{"formula": "Ta₃InC₂", "sg": "P6₃/mmc", "xc": "r2SCAN+rVV10", "magnetic moment per atom [Bohr magnetons per atom]": 0.00}
{"formula": "K₃Er₂RhS₆", "sg": "C2/m", "xc": "r²SCAN", "formation energy [eV/atom]": -1.70}
{"formula": "NiAs₂O₄", "sg": "P4₂/mbc", "xc": "r2SCAN+U", "cell volume per atom [Å³/atom]": 13.8}
{"formula": "PbP₃", "sg": "R-3m", "xc": "r2SCAN+rVV10", "bulk elastic modulus [GPa]": 42}
{"formula": "HfCu4Ag", "sg": "F-43m", "xc": "r²SCAN", "magnetic moment per atom [Bohr magnetons per atom]": 0.00}
{"formula": "CuPaO₃", "sg": "C2/m", "xc": "r²SCAN", "magnetic moment per atom [Bohr magnetons per atom]": 0.00}
{"formula": "NiMo₂O₇", "sg": "P-1", "xc": "r2SCAN+U+rVV10", "ρ [g/cc]": 5.07}
{"formula": "RbLuO₂", "sg": "R-3m", "xc": "r²SCAN", "bulk elastic modulus [GPa]": 94}
{"formula": "ThBi₃N", "sg": "P2₁/m", "xc": "r2SCAN+rVV10", "cell volume per atom [Å³/atom]": 28.7}
{"formula": "Be₄TeSe₃", "sg": "I-42m", "case": "N substitutional on Se (N_Se)", "xc": "the study of a defect (r2SCAN+rVV10, against HSE06's band edges)", "defect formation energy at mid-gap under the most favorable growth conditions [eV]": 1.04}
{"formula": "SrHfZn₃", "sg": "R-3m", "xc": "r2SCAN+rVV10", "ρ [g/cc]": 6.73, "ΔE vs. competing phases [meV/atom]": 4, "cohesive energy Ec [eV/atom]": 3.00, "electronic DOS g(EF) [per eV per atom]": 0.51}
{"formula": "epsilon-NiIn", "sg": "P6/mmm", "xc": "r²SCAN", "bulk elastic modulus [GPa]": 118}